Q: What does PBEsol give for the As$_\text{P}$ defect (site 3 of 3) in monoclinic Ga$_6$Al$_2$N$_5$P$_3$ (Cm, monoclinic) (substitution level 1/6)?
A: The ΔE$_{sub}$ is 0.7 eV.

Task: estimate the SevenNet-l3i5 (machine-learned potential) result for the Cd$_\text{Zn}$ defect in hexagonal Hf$_4$ZnGaN$_2$ (P-6m2, hexagonal) (substitution level 1/4).
Answer: ΔE$_{sub}$ 0.4 eV

Q: What does BEEF-vdW give for the Pd$_\text{Co}$ defect in tetragonal Co$_2$ZnGe (P4/mmm, tetragonal) (substitution level 1/16) (remark: doubtful: it includes the strain energy of another functional's geometry)?
A: The ΔE$_{sub}$ is -0.4 eV.

Task: estimate the r2SCAN+rVV10 result for the In$_\text{Sn}$ defect (site 2 of 3) in trigonal Sn$_3$PtS$_3$Se$_5$ (P3m1, trigonal) (substitution level 1/9).
Answer: ΔE$_{sub}$ 0.0 eV

Task: estimate the BEEF-vdW result for the Br$_\text{C}$ defect in rhombohedral Ti$_3$AlC (R-3m, rhombohedral) (substitution level 1/7) (remark: doubtful: it includes the strain energy of another functional's geometry).
Answer: ΔE$_{sub}$ 5.1 eV

Q: What does HSE06 give for the K$_\text{Ba}$ defect in orthorhombic BaMgLa$_2$O$_5$ (Immm, orthorhombic) (substitution level 1/5) (remark: doubtful: the run may have ended in a false, metastable or unconverged electronic or spin state)?
A: The ΔE$_{sub}$ is 4.6 eV.

Q: What does PBEsol give for Hf substituting for Mo (site 1 of 5) in TaWMo5 (I4mm) (1 in 25)?
A: The ΔE$_{sub}$ is 0.7 eV.

Q: What does HSE06 give for the Ag$_\text{W}$ defect in tetragonal BaWO$_4$ (substitution level 1/4)?
A: The ΔE$_{sub}$ is 15.4 eV.

Q: What does HSE06 give for the Ta$_\text{V}$ defect in orthorhombic LuVO$_4$ (Cmcm, orthorhombic) (substitution level 1/6) (remark: doubtful: it includes the strain energy of another functional's geometry)?
A: The ΔE$_{sub}$ is -0.8 eV.

Task: estimate the r2SCAN result for Mo substituting for Cr (4-fold site) in MgCr5Se8 (I-4m2) (1 in 10).
Answer: ΔE$_{sub}$ 1.6 eV

Q: What does OFR2 give for Cd substituting for W in hexagonal WC (P-6m2) (1 in 18) (remark: doubtful: it includes the strain energy of another functional's geometry)?
A: The ΔE$_{sub}$ is 5.9 eV.

Task: estimate the HSE06 result for the Ga$_\text{Si}$ defect in tetragonal La$_4$Si$_2$Sb (I-42d, tetragonal) (substitution level 1/8).
Answer: ΔE$_{sub}$ 0.4 eV

Task: estimate the MACE-MPA-0 (machine-learned potential) result for Sn substituting for Si in MgLaRhSi2 (I-4m2) (1 in 10).
Answer: ΔE$_{sub}$ 0.7 eV

Task: estimate the SG4 result for the In$_\text{Ag}$ defect (site 1 of 2) in tetragonal AuAg$_2$Sn (I-4m2, tetragonal) (substitution level 1/16) (remark: doubtful: it includes the strain energy of another functional's geometry).
Answer: ΔE$_{sub}$ 0.6 eV

Q: What does PET-OMAD-S (machine-learned potential) give for the Sb$_\text{Ge}$ defect in orthorhombic GeSi$_6$C (Amm2, orthorhombic) (substitution level 1/4)?
A: The ΔE$_{sub}$ is 0.9 eV.

Task: estimate the r2SCAN+SOC result for the Al$_\text{Cd}$ defect in orthorhombic ordered Cd$_{0.5}$Zn$_{0.5}$O (Cmmm, orthorhombic) (substitution level 1/8).
Answer: ΔE$_{sub}$ -4.4 eV

Task: estimate the optB88-vdW result for Ga substituting for In in BiInO3 (R3c) (1 in 8) (remark: doubtful: it includes the strain energy of another functional's geometry).
Answer: ΔE$_{sub}$ -0.3 eV

Task: estimate the mBEEF result for the Hg$_\text{Cu}$ defect in tetragonal ordered CuIn$_{0.5}$Ga$_{0.5}$S$_2$ (I-42m, tetragonal) (substitution level 1/8) (remark: doubtful: it includes the strain energy of another functional's geometry).
Answer: ΔE$_{sub}$ 1.8 eV

Task: estimate the r2SCAN result for the Gd$_\text{Ti}$ defect in CsCl-type TiRu (substitution level 1/16) (remark: doubtful: it includes the strain energy of another functional's geometry).
Answer: ΔE$_{sub}$ 2.4 eV

Q: What does rMS-RPBEl give for W substituting for Ag in B11 TiAg (P4/nmm) (1 in 16) (remark: doubtful: it includes the strain energy of another functional's geometry)?
A: The ΔE$_{sub}$ is 2.3 eV.

Task: estimate the r2SCAN result for the N$_\text{O}$ defect in infinite-layer SrCuO$_2$ (substitution level 1/16).
Answer: ΔE$_{sub}$ 4.7 eV

Task: estimate the LDA result for the Au$_\text{Mg}$ defect in tetragonal MgTi$_2$Sn (P4/mmm, tetragonal) (substitution level 1/8) (remark: doubtful: it includes the strain energy of another functional's geometry).
Answer: ΔE$_{sub}$ -0.8 eV

Q: What does r2SCAN give for the B$_\text{C}$ defect in tetragonal Zr$_4$CN$_3$ (P4/mmm, tetragonal) (substitution level 1/4)?
A: The ΔE$_{sub}$ is 0.9 eV.

Task: estimate the HSE06+D3(BJ) result for the N$_\text{S}$ defect (site 1 of 3) in monoclinic Ta$_4$MoS$_3$Se$_7$ (Cm, monoclinic) (substitution level 1/9).
Answer: ΔE$_{sub}$ 1.9 eV

Q: What does HSE06 give for Ga substituting for In in Mg2AgInTe4 (I-42m) (1 in 4) (remark: doubtful: it includes the strain energy of another functional's geometry)?
A: The ΔE$_{sub}$ is 0.1 eV.

Q: What does optB88-vdW give for the Sb$_\text{Ti}$ defect in a sheet of ordered Hf$_{0.25}$Zr$_{0.25}$Ti$_{0.5}$S$_2$ (substitution level 1/6) (remark: doubtful: it includes the strain energy of another functional's geometry)?
A: The ΔE$_{sub}$ is 4.4 eV.

Q: What does HSE06 give for the F$_\text{O}$ defect (site 2 of 5) in orthorhombic SiO$_2$ (Cmc2$_1$, orthorhombic) (substitution level 1/16)?
A: The ΔE$_{sub}$ is 4.1 eV.

Task: estimate the HSE06 result for the P$_\text{Te}$ defect (site 2 of 5) in triclinic MgHg$_5$SeTe$_5$ (P1, triclinic) (substitution level 1/15) (remark: doubtful: it includes the strain energy of another functional's geometry).
Answer: ΔE$_{sub}$ 1.5 eV

Q: What does PBEsol give for the P$_\text{Se}$ defect (site 2 of 4) in monoclinic Pb$_7$Se$_4$Te$_3$ (Cm, monoclinic) (substitution level 1/12) (remark: doubtful)?
A: The ΔE$_{sub}$ is 1.7 eV.

Task: estimate the HSE06 result for the Pb$_\text{Mg}$ defect in wolframite-type MgMoO$_4$ (P2/c, monoclinic) (substitution level 1/4).
Answer: ΔE$_{sub}$ 4.7 eV

Task: estimate the SCAN+rVV10 result for the Ir$_\text{Nb}$ defect in monoclinic Sr$_2$NbN$_3$ (C2/c, monoclinic) (substitution level 1/4) (remark: doubtful: it includes the strain energy of another functional's geometry).
Answer: ΔE$_{sub}$ 5.8 eV

Q: What does LDA give for the B$_\text{Se}$ defect in 2H β-GaSe (substitution level 1/16) (remark: doubtful: it includes the strain energy of another functional's geometry)?
A: The ΔE$_{sub}$ is 4.3 eV.